compound  space group  case  method  remark  result
Ba2SrTi3O9  Pm  neutral V(Ti) (site 2 of 2), 30-atom cell  r2SCAN  -  total spin moment per cell 4.001 μB; largest atomic spin magnetic moment 0.624 μB
Cd3Zn5S8  P3m1  Cl(S) (site 4 of 8), 4.17% Cl  LDA  doubtful  total spin moment per cell 0.454 μB; largest atomic spin magnetic moment 0.095 μB
AlB2N3  I-4m2  Cd(Al), 1 in 5  PBEsol  -  total spin moment per cell 0.999 μB; largest atomic spin magnetic moment 0.092 μB
NaGe2N3  Cmc2_1  Si(N) (4-fold site), 1 in 18  r2SCAN  -  total spin moment per cell 1 μB; largest atomic spin magnetic moment 0.230 μB
Ga3AsSb2  Cm  neutral V(Ga) (next to 1 As and 3 Sb), 30-atom cell  PBE  doubtful  total spin moment per cell 0.495 μB; largest atomic spin magnetic moment 0.072 μB
Mo2SeTe3  P3m1  Bi substituting for Te (site 2 of 3), 16.7% Bi  PBE0  doubtful  total spin moment per cell 0.500 μB; largest atomic spin magnetic moment 0.387 μB
beta-trisilicon tetranitride  P6_3/m  C(N) (site 2 of 2), 1 in 16  PBE  -  total spin moment per cell 1 μB; largest atomic spin magnetic moment 0.354 μB
InAlO3  R32  N substituting for O (4-fold site), 16.7% N  r2SCAN  -  total spin moment per cell 1 μB; largest atomic spin magnetic moment 0.551 μB
α-quartz silicon(IV) oxide  P3_221  N(O), 16.7% N  WC  -  total spin moment per cell 1 μB; largest atomic spin magnetic moment 0.293 μB
W2SSe3  P3m1  Br substituting for Se (site 1 of 3), 1 in 12  vdW-DF-cx  doubtful  total spin moment per cell 0.001 μB; largest atomic spin magnetic moment 0.000 μB
Al3NP2  P3m1  Ge(N), 1 in 4  PBE+D3(BJ)  -  total spin moment per cell 0.943 μB; largest atomic spin magnetic moment 0.442 μB
MgCd2Hg3S6  Cm  neutral V(Hg) (site 1 of 2), 36-atom cell  AM05  doubtful  total spin moment per cell 0.002 μB